Simulation summary

| Crystal | Symmetry | Functional | Result |
|---|---|---|---|
| Y3CoAg2 | Cmmm | r2SCAN | yttrium 4d occupation number per atom 2.2; centroid of the occupied Y 4d PDOS (EF = 0) -1.75 eV; cobalt 3d occupation number per atom 7.8; centroid of the occupied Co 3d PDOS (EF = 0) -1.93 eV; silver 4d occupation number per atom 9.7; centroid of the occupied Ag 4d PDOS (EF = 0) -5.25 eV |
| Mg2Co5PtB2 | P4/mbm | r2SCAN | cell volume per atom 11.2 Å3/atom |
| Ba8P5At | I-4 | r²SCAN+rVV10 shifted to the HSE06 gap | calculated onset energy in excess of the band gap Eg 0.07 eV; direct absorption edge (α = 10 μm⁻¹) 2.28 eV; optical absorption coefficient for vertical transitions at a wavelength of 589 nm 4.9 per μm; ideal solar conversion efficiency of a 0.5 micron thick PV cell without phonon-assisted absorption 25.4 % |
| Ce2PaO6 | P-3m1 | r2SCAN | mean Bader atomic volume of cerium 15.9 Å^3; mean Bader atomic volume of protactinium 14.9 Å^3; mean Bader atomic volume of oxygen 12.8 Å^3 |
| Cs2PuBr6 | Fm-3m | r²SCAN+U | largest local spin moment inside an integration sphere 4.03 μ_B |
| LaMg8Sb6 | R-3 | r²SCAN+rVV10 | 400–700 nm absorption cross section per volume of a sphere in water in the small-particle limit 4.6 μm²/μm³; 700–1350 nm absorption cross section per volume of a sphere in water in the small-particle limit 3.1 μm²/μm³ |
| NiSO3·6H2O | R3 | r²SCAN+U+rVV10 | Vzz(Ni) -0.063 ×10²¹ V/m²; electric field gradient asymmetry η at the nickel nucleus 0.00; modulus of the nickel nuclear quadrupole coupling e²Qq/h 0.247 MHz; highest Ni NQR frequency 0.124 MHz; Vzz(S) -21.4 ×10²¹ V/m²; electric field gradient asymmetry η at the sulfur nucleus 0.00 |
| Gd4Si3S12 | R3c | r2SCAN | calculated min. direct gap 2.31 eV |
| Nb2WRh | P4/mmm | r2SCAN | reflectance at 450 nm 61 %; reflectance at 550 nm 65 %; reflectance at 633 nm 69 %; reflectance at 650 nm 70 % |
| BaMg3In2 | C2/m | r2SCAN | E_form -0.34 eV/atom |
| C9H13Cl2CuN3 | P-1 | r²SCAN+rVV10 | cell volume per atom 9.9 Å3/atom |
| Y6SbTe3Se2 | C2/m | r²SCAN+rVV10 | cell volume per atom 27.3 Å3/atom |